Au$_2$Ga$_2$La (space group P4/nmm) | DFT-r2SCAN | electrons per atom (filled shells, Ga 4s) 1.3 | band centre from the Fermi level (filled shells, Ga 4s) -6.56 eV | electrons per atom (filled shells, Ga 4p) 2.3 | band centre from the Fermi level (filled shells, Ga 4p) -3.04 eV
CuNbRhTa (space group Pmmm) | DFT-r2SCAN | electrons per atom (filled shells, Cu 3d) 9.6 | band centre from the Fermi level (filled shells, Cu 3d) -3.45 eV
Ti4SiPN2 (space group P-6m2) | DFT-r2SCAN | electrons per atom (filled shells, N 2p) 4.1 | band centre from the Fermi level (filled shells, N 2p) -5.60 eV
BaSrIr2Si2 (space group P4mm) | r2SCAN+rVV10 | electrons per atom (filled shells, Ba 5p) 6.0 | band centre from the Fermi level (filled shells, Ba 5p) -13.88 eV | electrons per atom (filled shells, Ir 5d) 8.2 | band centre from the Fermi level (filled shells, Ir 5d) -3.47 eV | electrons per atom (filled shells, Si 3p) 3.1 | band centre from the Fermi level (filled shells, Si 3p) -3.50 eV
AlTe$_4$Y$_5$ (space group I4/m) | r2SCAN+rVV10 | electrons per atom (filled shells, Y 4d) 2.1 | band centre from the Fermi level (filled shells, Y 4d) -2.95 eV | electrons per atom (filled shells, Al 3p) 2.6 | band centre from the Fermi level (filled shells, Al 3p) -1.29 eV | electrons per atom (filled shells, Te 5s) 1.6 | band centre from the Fermi level (filled shells, Te 5s) -12.67 eV
AgNaTe$_3$Zr (space group P2$_1$/m) | r2SCAN+rVV10 | electrons per atom (filled shells, Ag 4d) 9.8 | band centre from the valence band top (filled shells, Ag 4d) -4.79 eV | electrons per atom (filled shells, Zr 4d) 2.8 | band centre from the valence band top (filled shells, Zr 4d) -2.80 eV | electrons per atom (filled shells, Te 5s) 1.8 | band centre from the valence band top (filled shells, Te 5s) -11.16 eV
AuPtSc$_2$ (space group Pmc2$_1$) | DFT-r2SCAN | electrons per atom (filled shells, Sc 3d) 1.8 | band centre from the Fermi level (filled shells, Sc 3d) -2.42 eV | electrons per atom (filled shells, Pt 5d) 9.0 | band centre from the Fermi level (filled shells, Pt 5d) -3.58 eV | electrons per atom (filled shells, Au 5d) 9.6 | band centre from the Fermi level (filled shells, Au 5d) -5.51 eV
C$_2$SbSnTi$_4$ (space group P$\bar{6}$m2) | DFT-r2SCAN | electrons per atom (filled shells, C 2p) 3.4 | band centre from the Fermi level (filled shells, C 2p) -3.72 eV | electrons per atom (filled shells, Sb 5s) 1.6 | band centre from the Fermi level (filled shells, Sb 5s) -10.23 eV | electrons per atom (filled shells, Sb 5p) 3.5 | band centre from the Fermi level (filled shells, Sb 5p) -4.10 eV
MoO$_5$Sr$_2$ (space group C2/m) | DFT-r2SCAN | electrons per atom (filled shells, Mo 4d) 3.4 | band centre from the valence band top (filled shells, Mo 4d) -5.30 eV | electrons per atom (filled shells, O 2p) 5.0 | band centre from the valence band top (filled shells, O 2p) -3.01 eV
FeRhSb$_6$ (space group C2/m) | DFT-r2SCAN | electrons per atom (filled shells, Sb 5p) 3.3 | band centre from the Fermi level (filled shells, Sb 5p) -3.00 eV
Cu$_2$Ga$_3$Ti$_2$ (space group Cmcm) | DFT-r2SCAN | electrons per atom (filled shells, Ti 3d) 3.0 | band centre from the Fermi level (filled shells, Ti 3d) -1.58 eV | electrons per atom (filled shells, Cu 3d) 9.7 | band centre from the Fermi level (filled shells, Cu 3d) -3.37 eV | electrons per atom (filled shells, Ga 4s) 1.1 | band centre from the Fermi level (filled shells, Ga 4s) -6.74 eV
Co$_8$Nb$_3$Zr (space group P3m1) | DFT-r2SCAN | electrons per atom (filled shells, Zr 4d) 3.2 | band centre from the Fermi level (filled shells, Zr 4d) -2.68 eV | electrons per atom (filled shells, Nb 4d) 4.4 | band centre from the Fermi level (filled shells, Nb 4d) -2.33 eV | electrons per atom (filled shells, Co 3d) 7.7 | band centre from the Fermi level (filled shells, Co 3d) -2.69 eV
C12H12N10O10S2Zn (space group P-1) | r2SCAN+rVV10 | electrons per atom (filled shells, N 2p) 3.1 | band centre from the valence band top (filled shells, N 2p) -5.51 eV | electrons per atom (filled shells, H 1s) 0.7 | band centre from the valence band top (filled shells, H 1s) -6.78 eV | electrons per atom (filled shells, S 3p) 1.3 | band centre from the valence band top (filled shells, S 3p) -8.37 eV
In$_5$La$_4$S$_{13}$ (space group Pbam) | DFT-r2SCAN | electrons per atom (filled shells, S 3p) 4.6 | band centre from the Fermi level (filled shells, S 3p) -3.86 eV
LaRh6As4 (space group P-6m2) | DFT-r2SCAN | electrons per atom (filled shells, La 5d) 2.2 | band centre from the Fermi level (filled shells, La 5d) -3.51 eV | electrons per atom (filled shells, La 4f) 0.2 | band centre from the Fermi level (filled shells, La 4f) -2.31 eV | electrons per atom (filled shells, Rh 4d) 8.3 | band centre from the Fermi level (filled shells, Rh 4d) -2.96 eV
Al$_3$Ni$_4$Zr (space group R$\bar{3}$m) | DFT-r2SCAN | electrons per atom (filled shells, Zr 4d) 3.1 | band centre from the Fermi level (filled shells, Zr 4d) -2.36 eV | electrons per atom (filled shells, Ni 3d) 8.9 | band centre from the Fermi level (filled shells, Ni 3d) -2.32 eV | electrons per atom (filled shells, Al 3p) 2.4 | band centre from the Fermi level (filled shells, Al 3p) -3.99 eV
C$_3$Cr$_4$Si$_3$Y$_2$ (space group C2/c) | DFT-r2SCAN | electrons per atom (filled shells, Y 4d) 2.2 | electrons per atom (filled shells, Cr 3d) 5.0 | band centre from the Fermi level (filled shells, Cr 3d) -2.50 eV | electrons per atom (filled shells, Si 3p) 2.9 | electrons per atom (filled shells, C 2p) 3.2 | band centre from the Fermi level (filled shells, C 2p) -3.89 eV
GeLiPaS$_4$ (space group Imma) | DFT-r2SCAN | electrons per atom (filled shells, S 3p) 4.5 | band centre from the valence band top (filled shells, S 3p) -2.62 eV
Au$_5$CuGe (space group C2/c) | DFT-r2SCAN | electrons per atom (filled shells, Ge 4p) 3.1 | band centre from the Fermi level (filled shells, Ge 4p) -4.31 eV
Ba$_3$Fe$_2$LaO$_9$ (space group P$\bar{3}$m1) | r2SCAN+U | electrons per atom (filled shells, Ba 5p) 5.9 | band centre from the Fermi level (filled shells, Ba 5p) -10.85 eV | electrons per atom (filled shells, La 5d) 1.4 | band centre from the Fermi level (filled shells, La 5d) -3.08 eV | electrons per atom (filled shells, La 4f) 0.3 | band centre from the Fermi level (filled shells, La 4f) -2.04 eV
AgInSeTe (space group I2$_1$2$_1$2$_1$) | r2SCAN+rVV10 | electrons per atom (filled shells, Ag 4d) 9.9 | band centre from the valence band top (filled shells, Ag 4d) -3.54 eV | electrons per atom (filled shells, In 5s) 1.1 | band centre from the valence band top (filled shells, In 5s) -6.18 eV | electrons per atom (filled shells, In 5p) 1.6 | electrons per atom (filled shells, Te 5s) 1.7
La4RuAg2 (space group C2/m) | DFT-r2SCAN | electrons per atom (filled shells, La 5d) 2.2 | band centre from the Fermi level (filled shells, La 5d) -1.56 eV | electrons per atom (filled shells, La 4f) 0.2 | band centre from the Fermi level (filled shells, La 4f) -1.59 eV | electrons per atom (filled shells, Ru 4d) 7.4 | band centre from the Fermi level (filled shells, Ru 4d) -2.08 eV
NiSn$_3$Sr (space group Cmmm) | DFT-r2SCAN | electrons per atom (filled shells, Ni 3d) 9.0 | band centre from the Fermi level (filled shells, Ni 3d) -1.78 eV | electrons per atom (filled shells, Sn 5s) 1.5 | band centre from the Fermi level (filled shells, Sn 5s) -7.42 eV | electrons per atom (filled shells, Sn 5p) 2.9 | band centre from the Fermi level (filled shells, Sn 5p) -2.66 eV
Al$_4$Cu$_3$InLa$_2$ (space group P$\bar{4}$m2) | DFT-r2SCAN | electrons per atom (filled shells, In 5s) 1.0 | band centre from the Fermi level (filled shells, In 5s) -6.41 eV | electrons per atom (filled shells, In 5p) 2.4 | band centre from the Fermi level (filled shells, In 5p) -3.15 eV | electrons per atom (filled shells, Al 3p) 2.3 | band centre from the Fermi level (filled shells, Al 3p) -2.59 eV